| compound | symmetry | case | functional | remark | E_surf [J m-2] |
|---|---|---|---|---|---|
| cobalt aluminide (010) surface | C2/m | 7.7 Å thick film | CHGNet 0.3.0 (machine-learned potential) | - | 1.7 |
| Sn2AuNi (11-20) surface | P-3m1 | 6.3 Å thick film | PET-OMat-S (machine-learned potential) | - | 0.8 |
| CdHfO3 | C2/m | (001) surface, 14.1 Å film | GGA-PBE | - | 0.8 |
| ordered Mg0.25Zn0.75S (11-20) surface | P3m1 | 9.6 Å thick film | PET-MAD-S 1.6 (machine-learned potential) | - | 0.5 |
| Ba2LaNbO6 | C2/m | (010) surface, 12.3 Å film | GGA-PBE | - | 0.9 |
| magnesium tin nitride (11-20) surface | R3m | 5.1 Å thick film | PET-OMAD-S (machine-learned potential) | - | 1.5 |
| NiFe2 (0001) surface | P-3m1 | 7.4 Å thick film | GGA-PBE | - | 2.2 |
| yttrium orthoaluminate (100) surface | Pnma | 5.3 Å thick film | DFT-LDA | doubtful: it includes the strain energy of another functional's geometry | 1.9 |
| In3PAs2 | P3m1 | (11-20) surface, 8.6 Å film | DFT-LDA | doubtful: it includes the strain energy of another functional's geometry | 0.6 |
| TiSi2-type titanium digermanide (100) surface | - | 6.2 Å thick film | GGA-PBEsol | - | 1.8 |
| tetragonal silicon disulfide (110) surface | I-42d | 10.0 Å thick film | PET-OMat-S+D3(BJ) (machine-learned potential) | - | 0.8 |
| HfMoN2 | P-6m2 | (11-20) surface, 8.8 Å film | GGA-PBEsol | - | 2.4 |